V2AlC (space group P63/mmc), interstitial Ga by r2SCAN meta-GGA => magnetic moment of Ga 0 μB, relaxation volume 14.9 Å³, shortest Ga-Al distance 2.23 Å, shortest Ga-V distance 2.68 Å